compound & space group & theory & magnetic moment per atom [μB per atom] \\
\hline
Rb2CdCoF6 & Cmmm & r2SCAN & 0.30 \\